TaRhCu2 intermetallic in I4/mmm by vdW-DF -> formation energy per atom -0.13 eV per atom
Hf2Ir6C in Fm-3m by PBEsol -> VRH Poisson's ratio 0.281, longitudinal sound velocity v_l (polycrystalline) 5.142 km s⁻¹, polycrystalline transverse sound velocity 2.836 km s⁻¹, Debye characteristic temperature from elastic data 388.3 K
CaGeP2 in I-42d by r2SCAN-L -> mean atomic volume 22.9 Å³ per atom
RbAgNa2SeS in Imm2 by HSE06 -> CBM effective mass 0.20 m_e
YMn2Ga2 intermetallic in I4/mmm by PET-OMat-S (machine-learned potential) (remark: not the ground state; without LO-TO splitting) -> top zone-centre optical mode 252 cm-1
Rb2KBr3 (rubidium potassium bromide) in P-3m1 by r2SCAN+D3(BJ) -> computed band gap 4.87 eV
Li2MgThTe4 (lithium magnesium thorium telluride) in P2/m by PBEsol -> CBM effective mass 0.49 m_e
Mo2Pt3Ni intermetallic in P-6m2 by PET-OMat-S (machine-learned potential) -> lowest Γ-point phonon frequency excluding acoustic modes (imaginary reported as negative) 53.25 cm-1
CsRb2KS2 (cesium rubidium potassium sulfide) in P-4m2 by PBEsol -> mean atomic volume 37.9 Å³ per atom
NaGaS2 (sodium gallium sulfide) in P-3m1 by vdW-DF-C09 -> computed min. direct gap 1.872 eV
BaCa2Br6 (barium calcium bromide) in P-31m by r2SCAN -> lowest Γ-point phonon frequency excluding acoustic modes (imaginary reported as negative) 24.42 cm-1
In2BiSbSe4Te2 in Cm by r2SCAN+D3(BJ) -> mass density 6.571 g/cm³, average nearest-neighbour interatomic distance 2.832 Å, unit-cell edge length a 21.00 Å, length of lattice vector b 4.086 Å, unit-cell parameter c 7.075 Å, angle between the a and c axes of the conventional cell 109.7 degrees
Ga3In2N4Sb in Imm2 by PET-MAD-S 1.6 (machine-learned potential) (remark: without LO-TO splitting) -> top zone-centre optical mode 663 cm-1
K2SrMgBi2 in P-4m2 by PBEsol (remark: doubtful) -> average high-frequency dielectric constant 8.915, directionally averaged long-wavelength refractive index 2.986
GePb10C in P3m1 by r2SCAN -> density of electronic states g(E) within roughly 0.4 eV on either side of the Fermi level 0.329 states/eV per atom
K2CdSiTe4 in I-42m, shear strain of +2.4% between the [110] and [001] directions by r2SCAN+D4 -> computed min. direct gap 1.450 eV